Within SevenNet-l3i5 (machine-learned potential), the (100) surface of YPd7Si2 (I4/mmm) (8.0 Å film) is found to have a γ_surf of 1.30 J m⁻². the Sc3AuO6(100) surface (P-1, triclinic) (6.4 Å slab) was studied in DFT (PBEsol), where its γ_surf equals 1.32 J m⁻². Within r²SCAN+SOC, the BaPdP(100) surface (I41md, tetragonal) (10.9 Å slab) is found to have a γ_surf of 0.88 J m⁻². the CuAu5Sn4(110) surface (I4, tetragonal) (11.8 Å slab) was studied in hybrid DFT (HSE06) (remark: doubtful: it includes the strain energy of another functional's geometry), where its γ_surf equals 0.48 J m⁻².